Calculated properties

Crystal & Space group & System & Method & Remark & Surface energy [J/m²] \\
\hline
V$_5$Ir (100) & Cmmm & d$_{slab}$ = 4.3 Å & HSE06 & doubtful: it includes the strain energy of another functional's geometry & 3.02 \\
Ag2In3Sn2 & C2/m & (100) surface, 8.3 Å film & PET-OMat-S (machine-learned potential) & doubtful: the cells may differ in a second way, such as a distortion that only some of them made, so their differences needn't come from the stated change & 0.34 \\
ZrW$_4$Mo$_5$ (110) & P4/mmm & d$_{slab}$ = 8.9 Å & EAM (force field) & - & 2.36 \\
Y$_2$ScZn (110) & P4mm & d$_{slab}$ = 12.1 Å & PET-OMAD-S (machine-learned potential) & - & 0.95 \\
ScZrRuAg (110) & P4mm & d$_{slab}$ = 9.0 Å & HSE06 & doubtful: it includes the strain energy of another functional's geometry & 1.49 \\
CoPd$_2$ (001) & I4/mmm & d$_{slab}$ = 16.6 Å & r2SCAN+rVV10 & doubtful: it includes the strain energy of another functional's geometry & 1.79 \\
NiAgF$_2$ (11-20) & R-3m & d$_{slab}$ = 5.8 Å & SevenNet-l3i5 (machine-learned potential) & - & 0.67 \\
PbClBr & Pnma & (110) surface, 3.9 Å film & SOGGA & doubtful: it includes the strain energy of another functional's geometry & 0.17 \\
Pd$_5$Zn$_2$Al (100) & I4/mmm & d$_{slab}$ = 6.0 Å & PET-OMat-S (machine-learned potential) & - & 1.32 \\
Y$_3$PdCu$_2$ (110) & P4/mmm & d$_{slab}$ = 4.9 Å & r2SCAN+rVV10 & - & 1.24 \\
AgAuTe (001) & C2/m & d$_{slab}$ = 11.1 Å & PBEsol & - & 0.38 \\
LiAg3Cl4 & I-42m & (100) surface, 8.7 Å film & PBEsol & - & 0.23 \\
Zr$_3$RuRh$_2$ (10-10) & P-3m1 & d$_{slab}$ = 8.0 Å & PBEsol & - & 1.95 \\
In$_3$BiTe$_4$ (100) & I4/mmm & d$_{slab}$ = 6.2 Å & PET-MAD-S 1.6 (machine-learned potential) & - & 0.18 \\
Y6C2NTe3 & C2/m & (010) surface, 11.3 Å film & PBEsol & - & 1.27 \\
Cd$_2$HgS$_2$Te (100) & I-4m2 & d$_{slab}$ = 10.8 Å & r2SCAN+D4 & - & 0.38 \\
Ag2CdSiS4 & I-42m & (100) surface, 11.0 Å film & HSE06 & - & 0.63 \\
SrPdAs & P63/mmc & (11-20) surface, 8.5 Å film & PBEsol & - & 1.08 \\
CaGa$_4$ (100) & I4/mmm & d$_{slab}$ = 8.6 Å & BEEF-vdW & doubtful: it includes the strain energy of another functional's geometry & 0.54 \\
ScZrTe & P4/nmm & (100) surface, 12.2 Å film & HSE06 & doubtful: it includes the strain energy of another functional's geometry & 1.09 \\
Sn$_4$GeTe$_5$ (100) & I4 & d$_{slab}$ = 14.7 Å & PET-OMat-S (machine-learned potential) & - & 0.20 \\
iron disilicide (110) & P4/mmm & d$_{slab}$ = 5.7 Å & HISS & doubtful: it includes the strain energy of another functional's geometry & 2.59 \\
Sr$_2$PdO$_4$ (010) & Pbam & d$_{slab}$ = 14.6 Å & r2SCAN & - & 1.60 \\
TiWO$_3$ (100) & C2/m & d$_{slab}$ = 10.4 Å & HSE06 & doubtful: it includes the strain energy of another functional's geometry & 1.13 \\
Pt$_4$Cu (110) & I4/m & d$_{slab}$ = 8.6 Å & CHGNet 0.3.0 (machine-learned potential) & - & 1.45 \\
Au3In5Sb & Imm2 & (010) surface, 7.0 Å film & BEEF-vdW & - & 0.44 \\
SrZnIn2Sn & I4mm & (100) surface, 4.7 Å film & PBEsol & - & 0.64 \\
Fe$_3$Al$_5$ (110) & P4/mmm & d$_{slab}$ = 6.2 Å & PBEsol & - & 2.12 \\
MgYPd2 & P4/mmm & (110) surface, 4.8 Å film & PBEsol & - & 1.09 \\
CsMo$_3$S$_3$ (0001) & P6$_3$/m & d$_{slab}$ = 8.8 Å & r2SCAN+rVV10 & - & 1.11 \\
TiRuPtAl & P4mm & (110) surface, 11.1 Å film & r2SCAN+D3(BJ) & - & 2.09 \\
MnPd$_3$Ga$_2$ (110) & P4/mmm & d$_{slab}$ = 6.6 Å & PET-OMat-S (machine-learned potential) & - & 0.86 \\